Formula; Symmetry; Method; Result
C12H18BaN8O10; C2; r2SCAN+rVV10; hole mass (along b) 1.1 m_e
trigonal K₃BiAs₆Se₁₂; P3̄, trigonal; r2SCAN+rVV10; "hole mass (in the ab plane) 2.5 m_e; hole mass (along c) 0.65 m_e"
Th2N2Po; I4/mmm; r²SCAN; "hole mass (in the ab plane) 0.32 m_e; hole mass (along c) 1.0 m_e"
Cu4Ge3SiO12; Pmm2; r2SCAN+rVV10; "hole mass (along a) 2.0 m_e; hole mass (along c) 4.5 m_e"
trigonal RbTlThBr₆; P3̄1c, trigonal; r2SCAN+rVV10; "hole mass (in the ab plane) 0.94 m_e; hole mass (along c) 1.1 m_e"
monoclinic Na₃RhTi₂S₆; C2/m, monoclinic; r²SCAN; "hole mass (along c) 0.82 m_e; hole mass (normal to the bc plane) 1.9 m_e; hole mass (along b) 2.4 m_e"
monoclinic RbLiMoO₄; Cc, monoclinic; r²SCAN; "hole mass (along c) 4.8 m_e; hole mass (along b) 13 m_e; hole mass (normal to the bc plane) 26 m_e"
tetragonal RbAg₃Br₄; I4̄2m, tetragonal; r2SCAN+rVV10; "hole mass (in the ab plane) 0.71 m_e; hole mass (along c) 5.7 m_e"
tetragonal Cs₃NiH₅; P4/mbm, tetragonal; r²SCAN; "hole mass (in the ab plane) 15 m_e; hole mass (along c) 8.6 m_e"
tetragonal YScV₂O₈; I4̄m2, tetragonal; r²SCAN; "hole mass (in the ab plane) 3.3 m_e; hole mass (along c) 6.8 m_e"
rhombohedral Ra₃Mn₂O₈; R3̄m, rhombohedral; r2SCAN+U; "hole mass (in the ab plane) 7.2 m_e; hole mass (along c) 14 m_e"
monoclinic Li₂PbThS₄; P2/m, monoclinic; r²SCAN; "hole mass (at 11° from the normal to the ab plane) 0.44 m_e; hole mass (along b) 1.1 m_e; hole mass (at 11° from a) 3.6 m_e"
HgCdTe2; P3m1; r2SCAN+rVV10; "hole mass (in the ab plane) 0.62 m_e; hole mass (along c) 1.1 m_e"
monoclinic C₈H₁₄O₅; P2₁, monoclinic; r2SCAN+rVV10; "hole mass (along a) 2.0 m_e; hole mass (along b) 4.9 m_e; hole mass (normal to the ab plane) 8.7 m_e"
tetragonal Li₂TlHgF₈; I4̄m2, tetragonal; r²SCAN; hole mass (in the ab plane) 1.4 m_e
trigonal AmSn₃I₈; P3m1, trigonal; r2SCAN+rVV10; hole mass (in the ab plane) 1.9 m_e
rhombohedral K₃Na₃ZnF₈; R3̄m, rhombohedral; r²SCAN; hole mass (in the ab plane) 22 m_e
Sr4CoSbO8; Cmmm; r2SCAN+U; "hole mass (along c) 6.0 m_e; hole mass (along b) 6.1 m_e; hole mass (along a) 6.3 m_e"
CsYGe2Cl8; P-1; r2SCAN+rVV10; "hole mass (at 7° from [110]) 1.8 m_e; hole mass (at 8° from [1−10]) 5.9 m_e; hole mass (at 6° from the normal to the ab plane) 8.6 m_e"
triclinic C₂₀H₂₆N₄NiO₈; P1̄, triclinic; r2SCAN+rVV10; "hole mass (at 4° from a) 2.6 m_e; hole mass (at 4° from the normal to the ac plane) 15 m_e"
monoclinic Na₂Ti₉O₁₉; C2/m, monoclinic; r²SCAN; hole mass (along b) 2.4 m_e
orthorhombic BaSn₂S₅; Pccn, orthorhombic; r2SCAN+rVV10; "hole mass (along a) 2.2 m_e; hole mass (along c) 2.6 m_e; hole mass (along b) 2.7 m_e"
monoclinic Na₂SnTeO₆; P2₁/c, monoclinic; r²SCAN; "hole mass (along b) 3.4 m_e; hole mass (along c) 5.0 m_e; hole mass (normal to the bc plane) 6.0 m_e"
rhombohedral Li₆TeO₆; R3̄, rhombohedral; r²SCAN; "hole mass (in the ab plane) 5.4 m_e; hole mass (along c) 5.3 m_e"